r2SCAN+rVV10 run on C13H15N3O2S (P-1) finished: effective mass of electrons = 17.00 mₑ
r2SCAN+rVV10 run on CuRb2Cl5 (I4mm) finished: effective mass of electrons = 7.50 mₑ
r²SCAN run on PrPS4 (I41/acd) finished: effective mass of electrons = 2.20 mₑ
r2SCAN+rVV10 run on InMgCl3 (Pnma) finished: effective mass of electrons = 0.47 mₑ